| Formula | Space group | Case | Functional | Result |
|---|---|---|---|---|
| GaN4Sc3 | Pmmm | - | PET-OMat-S (machine-learned potential) | average volume per atom 11.2 Å³/atom |
| Al2GaN2P | P3m1 | ε_[11-20] = -1.5%, uniaxial | DFT (r2SCAN) | a-axis length 3.355 Å; cell length c 8.448 Å; crystallographic density D_x 3.722 g/cc; mean NN distance 1.985 Å; minimum first-shell distance around Ga 1.963 Å; maximum distance from Ga to its first-shell neighbors 2.031 Å |